Relaxed structures from a DFT study of these cases:
- N on O's site with added H near the interface of amorphous SiO2 on amorphous InGaZnO4 (model 2)
- N on O's site near the interface of amorphous SiO2 on amorphous InGaZnO4 (model 2)

They can include metastable forms and reference structures, such as a clean host or a free molecule. Learned potentials proposed many of the starting structures, and made any amorphous part.

A periodic cell (Ga20HIn20NO149Si35Zn20, charge +5, net moment 1 μB), relaxed in r2SCAN:
246
Lattice="11 0 0 0 11 0 0 0 26.7144" pbc="T T T"
In 10.957 9.009 0.01
O 6.894 1.181 0.107
O 1.263 6.904 0.097
O 3.621 9.176 0.14
O 7.279 3.658 0.54
Zn 10.664 3.392 0.609
O 6.619 6.721 0.6
O 6.721 9.315 0.849
O 9.572 10.5 0.78
Zn 5.713 10.919 0.929
Zn 2.776 7.703 1.117
Ga 2.532 10.544 1.162
O 9.924 7.888 1.438
Zn 2.362 2.52 1.63
Zn 10.957 6.25 1.615
O 3.809 6.27 1.672
O 1.489 9.126 1.791
O 9.083 5.324 1.893
O 4.154 0.012 1.99
O 1.014 4.098 1.976
O 9.782 2.442 2.123
In 8.475 9.219 2.132
Zn 10.392 0.589 2.164
O 1.43 0.87 2.265
In 5.651 6.619 2.443
In 7.997 3.448 2.653
O 3.512 3.296 2.878
In 2.726 5.195 3.093
O 1.14 6.71 3.238
O 7.324 7.73 3.183
Ga 8.516 6.218 3.449
O 8.956 10.83 3.436
O 6.634 2.1 3.484
O 6.85 5.142 3.514
Ga 1.47 8.521 3.549
In 0.161 3.19 3.711
Ga 4.516 10.243 3.714
O 3.357 8.765 3.843
Zn 4.799 2.5 3.99
O 6.329 10.197 3.978
Zn 1.85 0.657 4.199
O 4.47 6.255 4.296
O 9.462 4.165 4.363
Ga 7.311 0.719 4.521
O 9.561 7.192 4.538
O 3.745 0.689 4.617
O 0.81 9.872 4.703
O 1.611 4.575 4.952
Zn 7.288 8.592 4.966
O 0.486 1.666 5.106
Zn 9.994 10.909 5.123
Ga 5.867 5.251 5.202
In 0.105 6.102 5.265
Ga 3.689 7.557 5.38
O 4.611 3.851 5.547
O 8.678 1.303 5.696
O 1.746 7.571 5.781
O 6.73 6.888 6.001
O 4.849 8.989 6.021
O 8.51 9.646 6.037
O 7.2 4.358 6.237
O 6.162 1.151 6.275
In 9.078 3.289 6.316
Ga 2.911 4.112 6.275
Ga 1.326 9.26 6.424
H 4.108 9.368 6.56
In 4.179 0.724 6.681
O 2.718 2.31 6.785
O 9.73 5.436 6.835
O 4.12 6.623 6.985
O 0.196 0.078 7.118
Ga 7.923 5.923 7.141
Zn 6.184 2.985 7.235
O 2.805 10.033 7.219
Ga 0.965 1.853 7.264
Zn 7.732 0.593 7.447
Zn 5.707 7.751 7.478
O 10.729 3.108 7.573
Ga 8.872 8.943 7.646
O 2.105 4.916 7.8
O 10.88 9.056 7.784
O 7.932 2.44 8.162
N 10.928 10.389 8.232
Zn 0.142 4.859 8.251
O 8.175 7.443 8.297
Ga 3.068 6.357 8.441
O 4.915 3.655 8.466
O 4.487 0.696 8.745
O 8.167 10.202 8.832
Zn 3.307 2.603 8.906
O 7.229 5.27 8.868
O 1.619 1.617 9.055
O 5.371 8.688 9.08
In 3.57 9.742 9.205
O 10.525 6.335 9.317
O 2.206 7.799 9.274
Ga 5.627 4.764 9.749
Ga 8.696 6.01 9.817
O 4.245 6.054 9.84
Ga 8.478 2.71 9.901
O 9.867 1.531 10.196
Ga 0.611 7.494 10.194
Zn 9.626 10.634 10.17
In 6.939 8.926 10.444
Ga 0.587 2.078 10.491
O 9.132 4.32 10.577
In 5.082 1.252 10.7
O 3.924 2.939 10.781
O 0.036 9.195 10.756
O 1.065 3.832 10.911
O 3.381 10.675 11.044
O 7.131 2.057 11.062
O 8.193 7.202 11.145
O 6.045 4.895 11.549
Ga 4.069 6.949 11.45
O 5.926 10.544 11.484
Ga 2.729 3.904 11.729
O 8.518 9.852 11.651
Zn 10.568 4.727 11.867
O 0.176 6.676 11.934
In 1.551 10.195 11.871
O 5.588 7.877 12.029
O 0.892 1.166 12.084
O 2.911 8.274 12.136
O 3.083 5.654 12.346
In 9.711 8.283 12.425
Zn 6.846 3.432 12.546
In 7.44 0.417 12.668
In 6.955 6.361 12.803
In 4.433 9.653 12.898
Zn 1.618 7.136 13.204
O 6.057 1.972 13.517
O 2.656 3.35 13.458
O 8.034 4.662 13.547
O 0.49 8.921 13.522
O 10.443 3.725 13.604
O 9.082 0.774 13.786
O 2.523 10.46 13.817
In 0.901 2.193 13.892
O 8.508 7.371 13.897
O 5.729 10.592 14.22
O 5.343 6.125 14.319
In 3.491 5.012 14.375
Si 9.192 4.151 14.597
Si 1.258 9.873 14.642
Si 5.582 1.106 14.836
O 0.219 0.08 14.986
O 2.191 6.569 15.038
Si 9.564 0.001 15.1
O 9.013 9.489 15.107
O 4.085 1.486 15.291
O 8.509 2.953 15.408
Si 8.309 8.068 15.373
O 4.139 8.173 15.529
Si 5.395 7.135 15.625
O 6.706 8.046 15.602
O 1.588 2.512 15.739
O 9.767 5.167 15.727
O 1.639 9.017 15.931
O 6.601 1.312 16.07
Si 2.646 7.766 16.093
Si 3.101 2.395 16.193
O 3.866 3.945 16.196
O 9.145 0.674 16.487
Si 8.059 1.867 16.513
O 8.96 7.377 16.651
O 5.173 6.143 16.879
Si 9.376 5.887 17.145
Si 4.687 4.706 17.456
O 2.722 7.417 17.639
O 3.098 1.921 17.706
O 5.931 3.807 17.86
O 8.151 5.128 17.872
O 8.107 2.471 17.991
O 10.555 6.06 18.218
O 0.683 0.768 18.422
Si 7.421 3.83 18.51
O 3.659 4.844 18.657
Si 1.952 1.744 18.83
Si 2.621 7.872 19.206
O 1.356 3.169 19.295
O 9.801 9.748 19.272
O 3.006 9.422 19.417
Si 10.811 0.006 19.576
O 1.139 7.509 19.698
Si 10.88 6.511 19.753
O 2.828 1.045 19.999
O 7.392 3.8 20.11
O 3.636 7.006 20.098
Si 3.808 5.413 20.181
O 9.909 1.093 20.403
O 9.715 7.39 20.469
Si 2.526 10.541 20.497
O 0.169 5.149 20.597
Si 9.277 8.941 20.622
O 0.93 10.411 20.599
Si 1.27 3.961 20.701
O 5.282 5.189 20.715
O 7.688 8.967 21.001
O 2.695 4.652 21.061
Si 6.524 4.405 21.333
Si 9.361 0.532 21.826
O 0.977 2.834 21.837
O 9.799 9.925 21.873
O 3.159 10.394 21.95
O 7.74 0.467 21.958
O 7.431 5.461 22.118
Si 7.219 9.931 22.239
O 5.926 3.243 22.286
O 5.631 9.773 22.342
O 9.998 1.464 22.996
Si 4.374 10.548 22.962
Si 0.433 2.194 23.191
O 4.856 1.046 23.311
O 9.619 4.87 23.432
Si 8.278 5.803 23.424
O 8.894 7.307 23.375
Si 5.316 2.553 23.579
O 7.807 9.626 23.751
O 1.325 1.111 24.057
O 3.954 3.265 24.196
O 0.479 3.375 24.309
O 3.836 9.886 24.344
O 0.916 5.931 24.4
Si 8.875 8.576 24.362
Si 10.768 4.792 24.524
O 6.447 2.67 24.767
O 7.434 5.528 24.758
O 10.296 9.155 24.821
O 3.104 7.343 25.01
Si 3.996 8.663 25.344
O 5.557 8.239 25.374
Si 2.038 6.236 25.51
Si 1.12 1.2 25.656
Si 3.459 3.397 25.71
O 8.192 8.039 25.794
O 2.786 4.842 25.971
O 10.191 4.813 26.083
O 10.66 1.719 26.218
O 2.307 2.277 26.287
Zn 8.839 0.893 26.446
Si 6.319 2.676 26.374
O 1.449 10.776 26.373
Si 6.72 8.106 26.454
In 8.206 5.49 26.611
O 4.726 2.987 26.696

A periodic cell (Ga20HIn20NO149Si35Zn20, charge +5, net moment 1 μB), relaxed in r2SCAN:
246
Lattice="11 0 0 0 11 0 0 0 26.7144" pbc="T T T"
O 4.68 3.083 0.002
In 10.835 9.074 0.034
O 6.854 1.281 0.115
O 1.165 6.932 0.094
O 3.534 9.156 0.152
Zn 10.746 3.447 0.644
O 7.245 3.745 0.581
O 6.622 6.776 0.67
O 6.62 9.377 0.796
O 9.477 10.592 0.777
Zn 5.64 10.995 0.814
Zn 2.685 7.681 1.141
Ga 2.441 10.516 1.16
O 9.776 8 1.484
Zn 10.868 6.395 1.626
Zn 2.527 2.438 1.702
O 3.781 6.282 1.675
O 1.421 9.111 1.843
O 4.063 0.148 1.856
O 9.077 5.434 1.937
O 1.135 3.961 1.982
Zn 10.383 0.633 2.15
O 9.773 2.501 2.128
In 8.315 9.373 2.14
O 1.402 0.873 2.328
In 5.601 6.66 2.487
In 8.056 3.586 2.705
O 3.614 3.302 2.969
In 2.728 5.172 3.087
O 1.113 6.657 3.161
O 7.221 7.878 3.247
Ga 8.468 6.459 3.419
O 8.958 10.911 3.434
Ga 4.508 10.351 3.528
O 6.687 2.276 3.551
O 6.903 5.256 3.56
Ga 1.468 8.456 3.619
In 0.254 3.088 3.696
O 6.333 10.394 3.701
O 3.391 8.852 3.788
Zn 4.84 2.515 4.162
Zn 1.875 0.577 4.257
O 4.487 6.31 4.338
Ga 7.379 0.818 4.432
O 9.664 4.173 4.427
O 3.782 0.688 4.611
O 9.601 7.241 4.559
O 0.766 9.871 4.713
O 1.648 4.532 4.934
Zn 6.927 8.784 5.011
Zn 9.974 10.825 5.121
O 0.574 1.652 5.183
Ga 5.902 5.292 5.24
In 0.031 5.95 5.163
Ga 3.787 7.741 5.375
O 8.754 1.323 5.647
O 1.767 7.585 5.567
O 4.676 3.901 5.715
O 5.11 9.088 5.899
O 8.38 9.674 6.031
O 6.747 6.833 6.078
O 6.222 1.104 6.198
O 7.249 4.29 6.249
In 9.164 3.266 6.344
Ga 2.89 4.044 6.264
Ga 1.286 9.166 6.399
In 4.432 0.085 6.547
O 2.778 2.277 6.836
O 9.768 5.398 6.872
O 4.088 6.816 6.992
O 0.027 0.07 7.128
Ga 0.996 1.789 7.179
Zn 6.189 2.896 7.167
Ga 7.955 5.864 7.154
O 2.707 9.927 7.222
Zn 7.816 0.521 7.328
Zn 5.715 7.832 7.447
Ga 8.839 8.864 7.568
O 10.792 3.055 7.66
O 10.835 8.993 7.725
O 2.171 4.912 7.789
O 8.061 2.322 8.156
Zn 0.219 4.831 8.249
N 10.878 10.334 8.208
O 8.229 7.378 8.322
Ga 3.117 6.345 8.43
O 4.524 0.529 8.607
Zn 3.35 2.285 8.747
O 8.165 10.139 8.79
O 5.292 3.199 8.852
O 7.342 5.17 8.895
O 1.568 1.353 8.99
O 5.354 8.643 9.097
In 3.517 9.678 9.168
O 10.597 6.293 9.333
O 2.268 7.708 9.382
Ga 8.498 2.788 9.849
Ga 5.76 4.731 9.782
O 4.33 5.951 9.79
Ga 8.778 6.017 9.816
Zn 9.649 10.474 10.051
Ga 0.662 7.417 10.256
In 5.341 1.422 10.367
O 9.907 1.494 10.43
In 6.931 8.935 10.413
Ga 0.851 2.043 10.467
O 9.21 4.309 10.588
O 3.628 2.569 10.718
O 0.021 9.12 10.748
O 1.114 3.809 10.902
O 3.308 10.569 10.99
O 7.268 2.095 11.091
O 8.215 7.181 11.145
O 5.91 10.648 11.34
H 9.833 1.444 11.405
Ga 4.082 6.945 11.381
O 6.06 4.842 11.599
O 8.517 9.856 11.618
Ga 2.828 3.863 11.676
Zn 10.63 4.686 11.896
In 1.519 10.15 11.853
O 0.197 6.635 11.985
O 5.6 7.897 11.96
O 0.846 1.137 12.086
O 2.921 8.213 12.168
O 3.17 5.604 12.283
In 9.7 8.265 12.418
Zn 6.945 3.428 12.613
In 7.37 0.366 12.674
In 4.406 9.732 12.738
In 6.951 6.376 12.795
Zn 1.636 7.134 13.24
O 2.717 3.351 13.429
O 6.101 2.001 13.548
O 8.117 4.71 13.53
O 0.483 8.924 13.507
O 10.472 3.67 13.622
O 9.074 0.752 13.716
O 2.519 10.474 13.784
In 0.992 2.184 13.887
O 8.48 7.412 13.897
O 5.718 10.605 14.126
In 3.539 5.022 14.343
O 5.369 6.173 14.322
Si 9.227 4.146 14.606
Si 1.266 9.88 14.619
Si 5.592 1.102 14.821
O 0.231 0.098 14.942
O 2.228 6.562 15.047
Si 9.575 0.023 15.056
O 9.026 9.511 15.127
O 4.102 1.47 15.303
O 8.447 2.98 15.384
Si 8.312 8.092 15.385
Si 5.407 7.17 15.642
O 6.715 8.089 15.642
O 4.147 8.195 15.575
O 1.627 2.534 15.738
O 9.814 5.138 15.749
O 1.637 9.017 15.904
O 6.619 1.247 16.061
Si 2.655 7.776 16.106
Si 3.136 2.407 16.2
O 3.913 3.947 16.174
O 9.188 0.729 16.434
Si 8.054 1.873 16.495
O 8.978 7.36 16.631
O 5.196 6.153 16.88
Si 9.399 5.881 17.151
Si 4.702 4.718 17.45
O 3.111 1.943 17.717
O 2.694 7.45 17.657
O 5.938 3.82 17.879
O 8.177 5.117 17.88
O 8.098 2.465 17.978
O 10.568 6.08 18.229
O 0.69 0.769 18.419
Si 7.432 3.828 18.521
O 3.641 4.856 18.623
Si 1.953 1.753 18.83
Si 2.615 7.885 19.233
O 1.339 3.172 19.293
O 9.802 9.756 19.269
O 3.011 9.429 19.473
Si 10.809 0.017 19.575
O 1.138 7.52 19.738
Si 10.876 6.524 19.771
O 2.827 1.059 20.003
O 7.407 3.791 20.125
O 3.64 7.001 20.094
Si 3.798 5.407 20.155
O 9.899 1.103 20.392
O 9.7 7.402 20.472
Si 2.518 10.566 20.528
O 0.157 5.154 20.608
Si 9.261 8.954 20.617
O 0.921 10.433 20.612
Si 1.258 3.963 20.701
O 5.277 5.156 20.661
O 2.689 4.651 21.043
O 7.667 8.99 20.98
Si 6.503 4.391 21.33
Si 9.347 0.547 21.816
O 0.972 2.837 21.839
O 7.725 0.488 21.941
O 9.778 9.938 21.869
O 3.126 10.462 21.998
O 7.366 5.467 22.138
Si 7.188 9.955 22.215
O 5.885 3.24 22.287
O 5.596 9.823 22.311
O 9.981 1.478 22.986
Si 4.359 10.582 22.995
Si 0.414 2.209 23.194
O 4.858 1.064 23.393
Si 8.213 5.815 23.444
O 8.848 7.311 23.378
O 9.533 4.853 23.457
Si 5.284 2.593 23.609
O 7.756 9.633 23.727
O 1.297 1.132 24.078
O 3.91 3.298 24.206
O 0.446 3.401 24.299
O 0.819 5.962 24.392
Si 8.819 8.59 24.355
O 3.839 9.894 24.371
Si 10.7 4.797 24.531
O 6.407 2.773 24.795
O 7.376 5.575 24.789
O 10.24 9.162 24.823
O 3.002 7.366 24.992
O 5.47 8.168 25.398
Si 3.927 8.651 25.359
Si 1.938 6.264 25.504
Si 1.09 1.233 25.676
Si 3.402 3.437 25.718
O 8.126 8.071 25.787
O 2.687 4.867 25.96
O 10.145 4.814 26.099
O 10.645 1.784 26.235
O 2.305 2.272 26.303
Si 6.28 2.783 26.404
O 1.357 10.792 26.394
Zn 8.805 1.04 26.477
Si 6.658 8.121 26.457
In 8.186 5.541 26.63

A periodic cell (Ga20HIn20NO149Si35Zn20, charge +5, net moment 1 μB), relaxed in r2SCAN:
246
Lattice="11 0 0 0 11 0 0 0 26.7144" pbc="T T T"
O 6.868 1.285 0.103
O 1.177 6.946 0.09
In 10.855 9.082 0.052
O 3.565 9.176 0.154
Zn 10.741 3.469 0.615
O 7.256 3.751 0.564
O 6.628 6.783 0.661
O 6.66 9.389 0.806
O 9.496 10.608 0.787
Zn 5.654 10.992 0.792
Zn 2.701 7.702 1.131
Ga 2.469 10.54 1.161
O 9.806 8.023 1.525
Zn 10.902 6.403 1.634
Zn 2.495 2.496 1.655
O 3.784 6.298 1.672
O 1.455 9.127 1.844
O 4.105 0.14 1.867
O 9.097 5.446 1.918
O 1.12 4.031 1.954
Zn 10.415 0.678 2.124
O 9.78 2.534 2.108
In 8.345 9.413 2.17
O 1.437 0.897 2.285
In 5.604 6.689 2.472
In 8.05 3.593 2.684
O 3.616 3.327 2.9
In 2.751 5.2 3.108
O 1.126 6.685 3.191
O 7.244 7.891 3.239
Ga 8.473 6.458 3.382
O 6.904 5.275 3.527
Ga 4.536 10.373 3.549
O 8.986 10.97 3.459
O 6.721 2.276 3.579
Ga 1.508 8.488 3.626
In 0.248 3.168 3.672
O 3.422 8.879 3.813
O 6.367 10.389 3.75
Zn 4.846 2.543 4.095
Zn 1.934 0.665 4.224
O 4.503 6.377 4.334
O 9.639 4.213 4.425
Ga 7.391 0.825 4.49
O 9.632 7.26 4.518
O 3.823 0.73 4.604
O 0.834 9.921 4.704
O 1.658 4.541 4.926
Zn 10.166 0.093 5.039
Zn 6.81 8.756 5.001
O 0.528 1.663 5.078
Ga 5.898 5.322 5.217
In 0.076 5.979 5.209
H 9.126 8.377 5.266
Ga 3.801 7.782 5.413
O 4.646 3.934 5.574
O 1.767 7.626 5.588
O 8.742 1.239 5.776
O 8.666 9.173 5.795
O 5.111 9.145 5.955
O 6.73 6.863 6.072
O 6.227 1.129 6.233
O 7.248 4.338 6.202
In 9.132 3.295 6.341
Ga 2.918 4.044 6.281
Ga 1.32 9.232 6.403
In 4.402 0.193 6.6
O 2.783 2.248 6.777
O 9.74 5.469 6.86
O 4.095 6.863 7.021
O 0.156 0.104 7.146
Zn 6.144 2.981 7.136
Ga 7.91 5.893 7.19
O 2.746 9.968 7.248
Ga 1.05 1.827 7.311
Zn 7.762 0.702 7.504
Zn 5.732 7.85 7.499
O 10.813 3.111 7.556
Ga 8.905 8.879 7.603
O 2.125 4.97 7.735
O 10.883 9.039 7.739
O 7.947 2.517 8.168
Zn 0.187 4.867 8.242
N 10.964 10.372 8.234
O 4.941 3.646 8.427
Ga 3.098 6.363 8.438
O 8.176 7.441 8.353
O 8.228 10.225 8.649
O 4.548 0.597 8.686
Zn 3.432 2.422 8.784
O 7.25 5.243 8.898
O 1.671 1.542 9.081
O 5.378 8.692 9.138
In 3.524 9.678 9.195
O 10.535 6.295 9.347
O 2.214 7.76 9.33
Ga 5.632 4.709 9.748
O 4.271 6.025 9.833
Ga 8.713 5.969 9.849
Ga 8.494 2.694 9.92
Zn 9.642 10.597 10.1
O 9.886 1.499 10.15
Ga 0.619 7.45 10.228
Ga 0.61 2.039 10.477
In 6.913 8.832 10.506
O 9.138 4.287 10.627
In 5.083 1.157 10.677
O 3.962 2.872 10.716
O 0.037 9.157 10.759
O 1.085 3.789 10.908
O 3.385 10.626 11.032
O 7.144 1.992 11.054
O 8.201 7.15 11.181
Ga 4.069 6.907 11.452
O 5.924 10.484 11.529
O 6.052 4.838 11.551
O 8.521 9.824 11.573
Ga 2.775 3.838 11.68
Zn 10.604 4.688 11.88
In 1.557 10.164 11.867
O 0.183 6.643 11.96
O 0.878 1.125 12.078
O 5.593 7.814 12.058
O 2.925 8.233 12.171
O 3.089 5.596 12.323
In 9.711 8.263 12.422
Zn 6.843 3.375 12.542
In 7.454 0.383 12.653
In 6.963 6.292 12.823
In 4.432 9.606 12.94
Zn 1.619 7.104 13.225
O 2.7 3.283 13.415
O 6.072 1.92 13.524
O 0.488 8.902 13.517
O 10.461 3.692 13.615
O 8.032 4.6 13.571
O 9.084 0.717 13.784
O 2.519 10.442 13.818
In 0.928 2.16 13.874
O 8.52 7.333 13.896
O 5.342 6.069 14.324
O 5.729 10.545 14.254
In 3.488 4.957 14.353
Si 9.207 4.106 14.609
Si 1.255 9.848 14.641
Si 5.59 1.065 14.847
O 0.22 0.052 15.002
O 2.199 6.521 15.048
O 9.024 9.445 15.107
Si 9.565 10.961 15.109
O 4.092 1.449 15.302
O 8.55 2.9 15.429
Si 8.31 8.029 15.37
O 4.142 8.134 15.51
Si 5.396 7.092 15.617
O 6.705 8.007 15.581
O 1.605 2.511 15.718
O 9.77 5.136 15.734
O 1.64 8.977 15.918
O 6.602 1.292 16.083
Si 2.653 7.732 16.092
Si 3.11 2.371 16.191
O 3.885 3.914 16.188
O 9.134 0.619 16.501
Si 8.065 1.828 16.53
O 8.945 7.342 16.658
O 5.184 6.117 16.884
Si 9.37 5.855 17.15
Si 4.688 4.681 17.455
O 2.741 7.426 17.646
O 3.082 1.905 17.707
O 5.921 3.781 17.891
O 8.149 5.088 17.873
O 8.099 2.434 18.008
O 10.542 6.042 18.229
O 0.669 0.752 18.424
Si 7.419 3.799 18.525
O 3.634 4.835 18.634
Si 1.935 1.734 18.829
Si 2.615 7.871 19.215
O 1.332 3.159 19.288
O 9.785 9.742 19.285
O 3.013 9.414 19.461
Si 10.8 10.996 19.584
O 1.121 7.522 19.68
Si 10.871 6.512 19.757
O 2.81 1.044 20.003
O 7.406 3.787 20.129
O 3.608 6.984 20.109
Si 3.794 5.393 20.161
O 9.904 1.087 20.41
O 9.705 7.386 20.482
Si 2.514 10.545 20.52
O 0.178 5.156 20.606
Si 9.261 8.936 20.636
O 0.919 10.401 20.608
Si 1.262 3.951 20.696
O 5.28 5.17 20.661
O 7.669 8.968 21.01
O 2.701 4.617 21.052
Si 6.508 4.404 21.325
Si 9.35 0.533 21.831
O 0.96 2.828 21.833
O 9.781 9.923 21.887
O 7.728 0.475 21.956
O 3.132 10.442 21.987
O 7.377 5.483 22.124
Si 7.193 9.944 22.236
O 5.892 3.252 22.279
O 5.602 9.812 22.333
O 9.979 1.469 23.002
Si 4.359 10.582 22.988
Si 0.412 2.207 23.193
O 4.851 1.071 23.371
O 9.553 4.868 23.433
Si 8.229 5.824 23.428
O 8.87 7.32 23.382
Si 5.289 2.596 23.594
O 7.765 9.632 23.752
O 1.304 1.135 24.071
O 3.92 3.309 24.191
O 0.451 3.406 24.292
O 0.843 5.97 24.384
Si 8.841 8.592 24.364
O 3.838 9.907 24.371
Si 10.716 4.811 24.511
O 6.417 2.766 24.778
O 7.386 5.573 24.768
O 10.256 9.172 24.841
O 3.03 7.375 25.005
O 5.5 8.204 25.399
Si 3.95 8.667 25.359
Si 1.956 6.274 25.502
Si 1.103 1.234 25.668
Si 3.416 3.448 25.703
O 8.156 8.057 25.799
O 2.703 4.876 25.956
O 10.15 4.834 26.075
O 10.658 1.785 26.232
O 2.313 2.285 26.285
Si 6.292 2.785 26.386
O 1.38 10.796 26.389
Zn 8.816 1.037 26.459
Si 6.684 8.136 26.463
In 8.193 5.553 26.61
O 4.694 3.087 26.698

A periodic cell (Ga20HIn20NO149Si35Zn20, charge +5, net moment 1 μB), relaxed in r2SCAN:
246
Lattice="11 0 0 0 11 0 0 0 26.7144" pbc="T T T"
O 4.684 3.082 0
In 10.836 9.072 0.043
O 6.855 1.279 0.097
O 1.17 6.936 0.099
O 3.536 9.163 0.143
Zn 10.744 3.443 0.645
O 7.254 3.741 0.571
O 6.621 6.784 0.673
Zn 5.642 0.002 0.811
O 6.619 9.38 0.803
O 9.475 10.587 0.779
Zn 2.691 7.691 1.136
Ga 2.442 10.519 1.159
O 9.78 7.997 1.495
Zn 10.87 6.387 1.626
Zn 2.51 2.446 1.703
O 3.779 6.293 1.684
O 4.069 0.14 1.857
O 9.075 5.435 1.937
O 1.433 9.108 1.852
O 1.126 3.971 1.991
O 9.777 2.494 2.126
In 8.311 9.368 2.148
Zn 10.372 0.623 2.162
O 1.397 0.87 2.316
In 5.594 6.686 2.494
In 8.064 3.587 2.699
O 3.602 3.309 2.964
In 2.728 5.183 3.095
O 1.104 6.649 3.174
O 7.211 7.886 3.262
Ga 8.457 6.466 3.412
O 8.95 10.9 3.438
O 6.699 2.254 3.504
O 6.891 5.257 3.535
Ga 4.505 10.349 3.536
Ga 1.467 8.446 3.629
In 0.255 3.073 3.7
O 6.324 10.377 3.731
O 3.386 8.859 3.822
Zn 4.862 2.498 4.103
Zn 1.862 0.548 4.24
Ga 7.366 0.818 4.446
O 9.668 4.164 4.424
O 4.475 6.325 4.357
O 3.77 0.699 4.583
O 9.584 7.233 4.566
O 0.732 9.86 4.703
O 1.659 4.532 4.955
Zn 6.898 8.792 5.051
Zn 9.934 10.782 5.142
O 0.618 1.657 5.186
Ga 5.904 5.291 5.212
In 0.012 5.937 5.16
Ga 3.787 7.76 5.417
O 1.75 7.581 5.584
O 8.755 1.303 5.654
O 4.695 3.88 5.665
O 5.101 9.083 5.994
O 6.206 1.136 6.143
O 6.733 6.829 6.061
O 8.365 9.678 6.076
Ga 2.919 3.946 6.195
O 7.259 4.299 6.207
In 9.157 3.241 6.344
Ga 1.249 9.169 6.394
In 4.37 0.208 6.564
O 2.861 2.192 6.85
O 9.77 5.379 6.869
O 4.046 6.815 7.041
O 0.081 0.068 7.15
Zn 6.193 2.914 7.132
Ga 7.959 5.864 7.122
Ga 1.048 1.766 7.183
O 2.683 9.949 7.175
Zn 7.74 0.524 7.361
Zn 5.738 7.77 7.485
O 10.841 3.058 7.576
Ga 8.825 8.894 7.633
O 10.824 9.004 7.755
O 2.286 4.676 7.89
O 7.994 2.354 8.131
N 10.888 10.347 8.238
Zn 0.185 4.783 8.277
O 8.223 7.365 8.297
Ga 3.097 6.243 8.45
O 4.843 0.18 8.587
Zn 3.163 2.89 8.826
O 5.204 3.202 8.767
O 8.103 10.131 8.85
O 7.255 5.207 8.855
In 3.599 9.448 9.006
O 1.619 1.596 9.059
O 10.549 6.245 9.327
O 2.209 7.628 9.329
O 5.318 8.316 9.268
H 2.329 0.493 9.752
Ga 5.738 4.673 9.781
Ga 8.704 5.995 9.802
Ga 8.508 2.672 9.867
O 4.24 5.824 9.85
Zn 9.57 10.602 10.142
O 9.876 1.491 10.222
Ga 0.58 7.436 10.203
In 5.214 1.366 10.254
O 2.77 10.765 10.334
Ga 0.582 2.083 10.503
In 6.861 8.964 10.486
O 9.111 4.288 10.586
O 3.693 2.728 10.742
O 10.942 9.126 10.755
O 1.054 3.847 10.898
O 7.14 2.026 11.034
O 8.195 7.178 11.142
Ga 4.128 6.974 11.341
O 5.631 10.609 11.459
O 6.056 4.842 11.59
Ga 2.752 3.939 11.688
O 8.404 9.859 11.66
In 1.515 10.151 11.824
Zn 10.551 4.715 11.87
O 0.177 6.659 11.951
O 3.008 8.401 12.004
O 0.912 1.153 12.082
O 5.615 7.853 12.101
O 3.1 5.731 12.307
In 9.683 8.282 12.403
In 7.306 0.417 12.636
Zn 6.91 3.401 12.563
In 6.996 6.328 12.803
Zn 1.674 7.146 13.131
In 4.494 9.564 13.09
O 2.688 3.418 13.43
O 8.091 4.654 13.549
O 0.536 8.919 13.476
O 6.119 2.019 13.602
O 10.481 3.716 13.616
O 2.562 10.47 13.74
O 8.989 0.735 13.754
In 0.964 2.21 13.861
O 8.536 7.366 13.902
In 3.535 5.048 14.349
O 5.4 6.113 14.336
O 5.812 10.62 14.264
Si 9.236 4.142 14.613
Si 1.281 9.906 14.583
O 0.224 0.106 14.889
Si 5.637 1.14 14.892
O 2.243 6.626 14.998
Si 9.559 0.01 15.05
O 9.093 9.469 15.116
O 4.122 1.475 15.325
O 8.535 2.955 15.423
Si 8.353 8.068 15.377
O 4.194 8.21 15.452
Si 5.443 7.145 15.618
O 6.744 8.069 15.599
O 1.634 2.515 15.712
O 9.803 5.159 15.746
O 1.699 9.085 15.882
O 6.628 1.323 16.147
Si 2.692 7.823 16.053
Si 3.137 2.417 16.197
O 3.909 3.965 16.174
O 9.188 0.677 16.459
Si 8.104 1.871 16.536
O 8.976 7.365 16.66
O 5.181 6.183 16.883
Si 9.405 5.882 17.16
Si 4.713 4.728 17.447
O 2.78 7.51 17.603
O 3.108 1.979 17.72
O 5.959 3.837 17.864
O 8.184 5.129 17.899
O 8.15 2.481 18.012
O 10.585 6.07 18.226
O 0.694 0.805 18.417
Si 7.446 3.834 18.532
O 3.658 4.87 18.625
Si 1.956 1.786 18.837
Si 2.652 7.92 19.188
O 1.347 3.204 19.306
O 9.804 9.788 19.263
O 3.04 9.463 19.442
Si 10.82 0.04 19.57
O 1.166 7.546 19.656
Si 10.906 6.55 19.753
O 2.83 1.085 20.005
O 7.398 3.793 20.133
O 3.656 7.03 20.066
Si 3.816 5.436 20.151
O 9.923 1.127 20.399
O 9.741 7.434 20.462
Si 2.534 10.583 20.511
O 0.194 5.2 20.619
Si 9.283 8.979 20.614
O 0.939 10.434 20.587
Si 1.28 3.997 20.714
O 5.295 5.199 20.66
O 2.716 4.68 21.049
O 7.69 9.002 20.983
Si 6.501 4.406 21.335
Si 9.364 0.566 21.818
O 7.743 0.501 21.941
O 0.99 2.874 21.854
O 9.802 9.96 21.866
O 3.144 10.463 21.978
O 7.376 5.468 22.146
Si 7.207 9.969 22.217
O 5.859 3.26 22.281
O 5.615 9.834 22.311
O 9.995 1.499 22.988
Si 4.369 10.584 22.985
Si 0.428 2.229 23.201
O 4.857 1.07 23.387
O 8.852 7.318 23.381
O 9.539 4.859 23.468
Si 8.22 5.822 23.451
Si 5.274 2.601 23.605
O 7.777 9.647 23.728
O 1.307 1.144 24.079
O 3.9 3.298 24.209
O 0.455 3.411 24.315
O 0.824 5.97 24.398
Si 8.828 8.595 24.36
O 3.839 9.889 24.354
Si 10.706 4.806 24.543
O 6.404 2.783 24.784
O 7.379 5.586 24.793
O 10.252 9.158 24.829
O 3.012 7.364 24.995
O 5.478 8.18 25.395
Si 3.932 8.655 25.352
Si 1.945 6.267 25.509
Si 1.091 1.233 25.677
Si 3.402 3.438 25.724
O 8.13 8.082 25.792
O 2.69 4.869 25.969
O 10.15 4.824 26.11
O 10.644 1.782 26.232
O 2.304 2.273 26.311
Si 6.284 2.783 26.394
O 1.359 10.79 26.391
Zn 8.807 1.035 26.478
Si 6.661 8.128 26.46
In 8.184 5.544 26.636
